When a neutral nickel vacancy defect (site 1 of 3) in MoNi7 (P-6m2, No. 187) (24-atom cell, Mo-rich) is calculated with SevenNet-0 (machine-learned potential), the formation energy is 1.21 eV.

When a neutral interstitial helium atom in ZrTaMo14 (Cmmm, No. 65) (32-atom cell, from the pure elements) is calculated with PBEsol, the formation energy is 4.62 eV.

When neutral tin on the silver site in AgSn4Sb5 (I4/mmm, No. 139) (50-atom cell, from the pure elements) is calculated with rSCAN (remark: doubtful: it includes the strain energy of another functional's geometry), the formation energy is -0.71 eV.

We ran MS-B86bl on a neutral cadmium vacancy defect in CsMg3CdAs3 (Pmm2, No. 25) (32-atom cell, from the pure elements) (remark: doubtful: it includes the strain energy of another functional's geometry) and found that its formation energy is 2.06 eV.

We ran PBEsol on a neutral Sr vacancy in SrLaRu2Ge2 (P4mm) (24-atom cell, from the pure elements) and found that its formation energy is 2.20 eV.

When a neutral scandium vacancy defect (8-fold site) in Sc4BiAs2 (P21/m, No. 11) (28-atom cell, from the pure elements) is calculated with HSE06 (remark: doubtful: it includes the strain energy of another functional's geometry), the formation energy is 2.35 eV.

When a neutral strontium vacancy defect in SrCaGaSi (Amm2, No. 38) (28-atom cell, from the pure elements) is calculated with r2SCAN+SOC (remark: doubtful: it includes the strain energy of another functional's geometry), the formation energy is 2.88 eV.

We ran HSE06 on a neutral tantalum vacancy defect in TaWCr2 (Fm-3m, No. 225) (32-atom cell, from the pure elements) (remark: doubtful: it includes the strain energy of another functional's geometry) and found that its formation energy is 5.04 eV.

When a neutral iron vacancy defect (site 1 of 2) in tavorite-type LiFeSO4F (32-atom cell, from the pure elements) is calculated with r2SCAN+rVV10 (remark: doubtful: it includes the strain energy of another functional's geometry), the formation energy is 1.36 eV.

We ran PBEsol on a neutral palladium vacancy defect (site 1 of 5) in ScPd14Ag (P4/mmm, No. 123) (32-atom cell, from the pure elements) and found that its formation energy is 1.69 eV.

We ran BEEF-vdW on a neutral interstitial copper atom in InGa6AlN8 (F-43m, No. 216) (32-atom cell, from the pure elements) and found that its formation energy is 4.60 eV.

We ran SevenNet-l3i5 (machine-learned potential) on a neutral interstitial fluorine atom in CsZnAs (P63/mmc, No. 194) (24-atom cell, from the pure elements) and found that its formation energy is -3.74 eV.

When a neutral hafnium vacancy defect (site 1 of 2) in Hf2Zr2NbS10 (P3m1, No. 156) (45-atom cell, from the pure elements) is calculated with HSE06+D3(BJ) (remark: doubtful: it includes the strain energy of another functional's geometry), the formation energy is 7.75 eV.

We ran PET-OMat-S (machine-learned potential) on neutral silver on the platinum site in Mo9Pt2Ag (P2/m, No. 10) (24-atom cell, from the pure elements) and found that its formation energy is 2.03 eV.

When a neutral gallium vacancy defect (site 3 of 3) in Y4Ga3Al (Pmm2, No. 25) (32-atom cell, from the pure elements) is calculated with r2SCAN, the formation energy is 2.58 eV.

When neutral scandium on the indium site (site 1 of 2) in ScIn2AlN4 (P3m1, No. 156) (32-atom cell, from the pure elements) is calculated with r2SCAN, the formation energy is -3.58 eV.